{"formula": "monoclinic Sr2ScIn3O8", "sg": "Cm, No. 8", "xc": "BLYP", "remark": "doubtful: it includes the strain energy of another functional's geometry", "energy of mixing from SrSc2O4 and SrIn2O4 in the Cmcm structure [meV/atom]": 9.635}